Calculated properties

[GGA-PBEsol] Ta at the Σ5 (001) twist grain boundary in fcc Ir, one solute atom per 0.74 nm² (remark: the same calculation in r2SCAN missed its lab check): segregation energy at the preferred site with respect to the substitutional position in bulk Ir (negative = exothermic) = -0.25 eV
[r2SCAN+rVV10] Sr single atom on free-standing 1H-phase MoS2 monolayer with one Nb dopant occupying one Mo site (remark: this method missed its lab check): E_b at the lowest-energy site, relative to the free atom (positive = bound) = 3.67 eV, transition-state energy for penetration relative to the free atom = 5.90 eV, energy at the most stable site relative to bulk Sr = -1.69 eV, saddle-point energy for Sr permeation through the sheet, relative to bulk Sr = 7.88 eV, lowest-energy-site energy with respect to an adatom on the pristine monolayer = -1.91 eV, transition-state energy for passing through the sheet, relative to an adatom on the pristine sheet = 7.66 eV
[r²SCAN] θ-alumina in C2/m, no. 12, interstitial hydrogen atom (H_i), net spin 1 μB at charge 0 and 0 μB at charge -1 (remark: one charge is never the lowest (negative U); such energies were too low in their lab check): E_em for electron capture at q = 0 (vertical, if radiative) = 0.39 eV, vertical photoionization energy for electron emission from charge state -1 = 5.01 eV, E_em^vert (h⁺ capture, initial q = -1) = 0.56 eV, vertical optical transition energy for hole ionization at q = 0 = 5.18 eV
[RPBE on rescaled r2SCAN geometries] RhSi (rhodium silicide) in Pnma, no. 62, interstitial carbon atom (C_i), another low site, C next to 3 Si and 2 Rh, 1.43 Å from the nearest ideal Rh site (remark: not checked against measurements): E − E_min, E_min being r2SCAN's most stable C site (3 Si and 2 Rh neighbours, host Si off its ideal sites), without zero-point correction = 0.02 eV
[DD-PBE0 on HSE06 geometries] monoclinic hafnium oxide in P2_1/c, no. 14, complex of tantalum substituting for hafnium and carbon substituting for oxygen (Ta_Hf–C_O), charge +2, spin 1/2, on the O site with 3 Hf at a mean 2.08 Å, about C1 symmetry, nucleus: O with 3 Hf at 2.05 to 2.10 Å, 2.8 Å from the atom with the most spin: ¹⁷O A_iso = -8.14 MHz, A_dip(¹⁷O) (A∥ = A_iso + 2A_dip) = -3.25 MHz, nuclear quadrupole coupling constant of ¹⁷O = -0.77 MHz, ∫(ρ↑ − ρ↓) dV over the atom's Voronoi cell = 0.020 electrons
[transition-state theory on HSE06//r2SCAN+rVV10 with r2SCAN+rVV10's prefactor] a single Si adatom on bare InP(110) (remark: the same calculation in r2SCAN+rVV10 missed its lab check on barriers; the adatom is metastable, as it's lower once it enters or rearranges the surface): hop frequency per pathway in the second easiest direction at 25 °C = 0.62 s⁻¹, hop frequency per pathway in the second easiest direction at 100 °C = 270 s⁻¹, hop frequency per pathway in the second easiest direction at 250 °C = 270000 s⁻¹, hop frequency per pathway in the second easiest direction at 400 °C = 1.3e+07 s⁻¹
[DD-PBE0 on HSE06 geometries] m-zirconia, complex of nitrogen substituting for oxygen and gallium substituting for zirconium (N_O–Ga_Zr), charge +1, spin 1/2, on the O site with 3 Zr at a mean 2.09 Å, about C1 symmetry, nucleus: N with 1 O at 1.38 Å, 1 Ga at 1.93 Å and 2 Zr at 2.23 to 2.95 Å, part of the defect and with the most spin (remark: this charge is never the stable one): ¹⁴N isotropic hyperfine coupling constant = 32.0 MHz, dipolar hyperfine coupling T of ¹⁴N (A∥ = A_iso + 2T) = 40.7 MHz, e²Qq/h (¹⁴N) = -5.63 MHz, ∫(ρ↑ − ρ↓) dV over the atom's Voronoi cell = 0.776 electrons
[r²SCAN] Ni2Si (dinickel silicide) in Pnma, no. 62, vacancy-mediated rhenium diffusion, on Ni's site, paired with a vacancy of Ni, axes b < a < c (remark: this method missed its lab check): Q at fixed vacancy concentration = 1.69 eV
[r²SCAN] A-lanthanum oxide, carbon substituting for oxygen (C_O), net spin 0 μB at charge +6 and 1 μB at charge +5, in a metastable form at charge +6 (remark: one charge is never the lowest (negative U); an unsure charge correction; such values missed their lab check): energy released on relaxing charge state +6 from the equilibrium geometry of charge state +5 to its own = 2.05 eV, electron–phonon coupling strength (Huang–Rhys factor) in charge state +6, from the geometry of charge state +5 = 50, ħΩ (charge +6, +6/+5 configuration coordinate) = 38 meV, energy released on relaxing charge state +5 from the equilibrium geometry of charge state +6 to its own = 1.41 eV, electron–phonon coupling strength (Huang–Rhys factor) in charge state +5, from the geometry of charge state +6 = 33, ħΩ (charge +5, +6/+5 configuration coordinate) = 39 meV
[GGA-PBEsol] wurtzite beryllium oxide in P6_3mc, no. 186, migration of the Zn_Be–Va_Be pair, path: the lowest for long-range travel within one plane, charge -2 (remark: a rival form or path lies close; not checked against measurements): activation volume for migration (positive when the barrier increases with pressure) = -0.4 Å^3, strain derivative of the migration barrier for biaxial strain in the (001) plane (tensile positive) = 5 meV/%, min. dE_m/dε over orientations (uniaxial stress ∥ [100], tensile ε > 0) = -38 meV/%, largest (most positive) strain coefficient of the migration energy among orientations, under uniaxial tension along [100] = 66 meV/%
[r²SCAN] OsAl in Pm-3m, no. 221, bromine hopping between interstitial positions, at the highest saddle for diffusion in three dimensions, Br next to 3 Al and 2 Os: shortest Br-Al interatomic distance = 2.14 Å, shortest Br-Os interatomic distance = 2.27 Å, d(Br–nearest ideal Al site) = 1.48 Å, bromine hopping distance = 1.30 Å
[r2SCAN+rVV10 on rescaled rev-vdW-DF2 geometries] Ge-substituted Ti5Si3(0001) (one Si replaced in the terminating Si/Ti plane) (remark: the same calculation in rev-vdW-DF2 missed its lab check on pure metals; the slab may have a lower magnetic state): substitutional energy of Ge at the Si site (μ_Ge and μ_Si from the pure solids) = -0.23 eV
[GGA-PBEsol] monolayer of TiOI2 isostructural with NbOI2, relaxed from a polar start (remark: not checked against measurements; rough, as the gap is nearly or fully closed): E_VBM − E_vac (top side) = -5.171 eV, CBM vs. vacuum (top surface) = -5.085 eV
[HISS] interstitial O in amorphous In-Ga-Zn-O with an In:Ga:Zn atomic ratio of 5:1:3, at a site where it rests at charge 0 as a peroxide ion, with O bonded to Zn at 1.97 Å, In at 2.35 Å, and O bonded to In at 2.11 Å, In at 2.16 Å (remark: a learned potential made the glass; not checked against measurements, and a related check on crystals missed; a single hole may be bound too weakly; one site in one model): effective correlation energy U = -0.80 eV
[DD-PBE0 on HSE06 geometries] B4 zinc oxide, complex of sulfur substituting for oxygen and nitrogen substituting for oxygen (S_O–N_O), charge +2, spin 1/2, about C1 symmetry, nucleus: N with 1 S at 1.67 Å and 3 Zn at 2.05 to 2.09 Å, part of the defect and with the most spin: ¹⁴N isotropic hyperfine coupling constant = 15.8 MHz, dipolar hyperfine coupling T of ¹⁴N (A∥ = A_iso + 2T) = 22.0 MHz, e²Qq/h (¹⁴N) = -4.90 MHz, ∫(ρ↑ − ρ↓) dV over the atom's Voronoi cell = 0.416 electrons
[HSE06 at r2SCAN's lattice] wurtzite AlN in P63mc, O on N's site next to Y on Al's site, charge -1, C1 but nearly Cs symmetry, atom: the defect's O, with 3 Al and 1 Y as neighbours: Einstein wavenumber ν̃_E in the stiffest direction with the remaining atoms held fixed = 745 cm⁻¹
[LAK on r2SCAN geometries] 4H-SiC (P63mc) with Mg on 1.56% of the Si sites (7.6×10²⁰ cm⁻³), periodic array of neutral dopants, site beside 4 C (quasi-cubic), at the undoped r2SCAN lattice, site symmetry 3m, no spin-orbit coupling (remark: not checked against measurements; another form is close in energy, and other methods may prefer it; the valence band edge is ill-defined): doping-induced shift of the lowest level of the split valence band edge (minority spin) = -0.083 eV, minority-spin spectral weight carried by the lowest level arising from the splitting of the valence band maximum (VBM) = 77 %, minority-spin VB edge shift (doped − undoped), second-lowest split level = 0.535 eV, VBM spectral weight in the second lowest of its split levels (minority spin) = 22 %
[rev-vdW-DF2//r2SCAN+rVV10] MgF2(110), reaction Mg* + 2 F* + 2 SiI4(g) → Mg vacancy + MgI2(g) + 2 SiFI3(g) at a top Mg atom (originally bonded to 5 F), 1.58 nm² cell (remark: r2SCAN+rVV10 missed its lab check on which materials etch): overall energy of reaction per atom etched = 4.06 eV
[r²SCAN] InSb (space group F-43m) doped with 9.0×10²⁰ cm⁻³ Si occupying 6.25% of the Sb sublattice, periodic array of neutral dopants, at the undoped r2SCAN+rVV10 lattice, no spin-orbit coupling (remark: the same calculation in HSE06 missed its lab check): theoretical band gap change of the undoped host at the same hole concentration in a jellium background = 0.008 eV, optical bandgap increase of the undoped host with as many holes in a homogeneous neutralizing background = 0.621 eV, hole optical mass in the jellium-doped pure host at equal carrier density = 0.404 m₀, unscreened ħω_p (undoped host, same hole concentration in jellium) = 1.75 eV
[LAK on r2SCAN geometries] a-InZnO (In:Zn = 1:5), O atom (neighbours Zn at 2.00 Å (which has 4 O), Zn at 2.00 Å (3 O), Zn at 2.14 Å (4 O), In at 2.22 Å (6 O); 3.25 Å from the defect) at an O vacancy (charge 0; the missing O was bonded to 4 Zn; nearest metals Zn at 1.6 Å, Zn at 1.8 Å, Zn at 1.8 Å, Zn at 2.2 Å and Zn at 2.7 Å) (remark: such values missed their lab check; a learned potential made the glass; it may ionize in a larger cell): C_Q (e²qQ/h) of ¹⁷O = 0.81 MHz, asymmetry parameter η of the electric field gradient tensor = 0.36
[r2SCAN+rVV10] amorphous SrTiO3 network, reaction Ti-O + H2 → Ti-H + H-O of one molecule with one Ti-O bond, at one 1.99 Å bond picked as typical, with the attacked Ti bonded to 5 O, and the leaving O to 2 Ti and 2 Sr at angles of 86°, 97° and 101° to the bond (remark: this method missed its lab check on reaction energies; a learned potential made the glass; other bonds change too; the search is unsure in glasses with a metal; reducing the cations instead may be far more favourable): overall reaction energy from the free gas molecule and guest-free glass to the product (negative if downhill) = 1.21 eV
[r2SCAN+rVV10] α-quartz SiO2(10-10), vicinal silanol density 7.6 nm⁻², band of the O-H stretch of weakly hydrogen-bonded OH bonded to Si (one mode per cell) at the reacting site before the step O-H* + SiMe3(NMe2) → O-SiMe3* + HNMe2, 1.3 nm² cell: average length of the bonds undergoing the stretching vibration = 0.971 Å, bond-projected interatomic force constant in Cartesian coordinates = 45.8 eV/Å², H-bond length d(H···O) = 2.21 Å
[r²SCAN] amorphous In-Ga-Zn oxide (In:Ga:Zn = 1:1:4), H atom (of a hydroxyl; nearest O at 1.025 and 1.54 Å; its O has Zn at 2.01 Å (which has 4 O), Zn at 2.06 Å (3 O), Zn at 2.08 Å (5 O)) at interstitial H (charge -1; as a hydroxyl; nearest metals Zn at 2.3 Å, Zn at 2.5 Å, Zn at 2.5 Å, Zn at 2.6 Å and Zn at 2.9 Å) (remark: such values missed their lab check, which had only other elements; a learned potential made the glass; metals trap two of the electrons, and in HSE06 such forms are almost never as stable as charge +1; includes a lasting rearrangement of the glass): ²H quadrupole coupling C_Q (eQV_zz/h) = 0.143 MHz, asymmetry parameter η of the electric field gradient tensor = 0.04
[r²SCAN] non-crystalline In–Ga–Zn oxide with [In]:[Ga]:[Zn] = 5:1:6, Zn atom (bonded to 4 O; 3.41 Å from the defect) at an O vacancy (charge +2; the missing O was bonded to 3 In and 1 Ga; nearest metals In at 2.4 Å, In at 2.5 Å, Ga at 2.6 Å, In at 2.8 Å and Zn at 3.4 Å) (remark: not checked against measurements; a learned potential made the glass; without the cell's charged background, about 0.2 eV higher per unit of positive charge; with the core hole its sign may differ): Zn 1s binding energy shift in the initial-state approximation, relative to the Zn mean in the pristine film = -0.36 eV, initial-state contribution to the Zn 1s binding energy shift, referenced to the same atom with no defect present = 0.01 eV